Within TM, Ru2N (P6_3/mmc) is found to have an E_f of 0.36 eV atom⁻¹.

CsRb2BiF6 (R3) was studied in WC (remark: doubtful: it includes the strain energy of another functional's geometry), where its E_f equals -2.64 eV atom⁻¹.

Within HSE06 hybrid DFT, Ti2PdCoZn2In2 (P-4m2) is found to have an E_f of -0.20 eV atom⁻¹.

Within BEEF-vdW, In4NAs2Sb (I-4) is found to have an E_f of 0.00 eV atom⁻¹.

Within r2SCAN meta-GGA, ZrVCu (Imma) (remark: doubtful: a missing or small moment may come from starting with too little spin, or none) is found to have an E_f of 0.00 eV atom⁻¹.

Ti4AuSiN2 (P-6m2) was studied in DFT (PBEsol), where its E_f equals -1.31 eV atom⁻¹.

Within HSE06 hybrid DFT, BaMgPd2Al2 (P-3m1) is found to have an E_f of -0.73 eV atom⁻¹.

LaPt4Zn2 (I4/mmm) was studied in DFT (PBEsol), where its E_f equals -0.63 eV atom⁻¹.

Within PET-OMat-S (machine-learned potential), HfTi3N4 (Pm-3m) is found to have an E_f of -1.77 eV atom⁻¹.

Within PET-OMat-S (machine-learned potential), Li2MgZnAs2 (P-4m2) (2 + 2 superlattice) is found to have an E_f of -0.63 eV atom⁻¹.

Li2O (Pnma) was studied in RPA@r2SCAN (remark: doubtful: it includes the strain energy of another functional's geometry), where its E_f equals -1.96 eV atom⁻¹. In experiments on Li2O (antifluorite, Fm-3m), the formation enthalpy is -598.73 kJ/mol (298 K).

Ba6Sr2MgCa3 (Imm2) was studied in r2SCAN meta-GGA, where its E_f equals 0.03 eV atom⁻¹.